Compound & Space group & Case & Method & Remark & Result \\
\hline
tetragonal VTi2W3 & P4/mmm & - & MACE-MPA-0 (machine-learned potential) & - & VRH shear modulus G 43.97 GPa; VRH Young's modulus 122.0 GPa; c11 260.4 GPa; c12 150.8 GPa; c13 142.3 GPa; c33 232.1 GPa \\
monoclinic BaSnS3 & C2/m & - & HSE06 & without LO-TO splitting & ω_max(Γ) 353 1/cm \\
Cu3Ga2 & C2/m & - & PBEsol & - & density of states within about 0.2 eV of the Fermi energy 0.270 states/eV per atom; VRH shear modulus G 40.84 GPa; VRH Young's modulus 110.9 GPa; direction-averaged ωp 8.296 eV; orientation-averaged ρλ product 8.204 10⁻¹⁶ Ω m²; isotropic Poisson ratio (VRH) 0.357 \\
Pt2NiCuAl2 & R3m & +4.5% shear strain between [1-100] and [11-20] & PET-OMat-S (machine-learned potential) & without LO-TO splitting & ω_max(Γ) 316 1/cm \\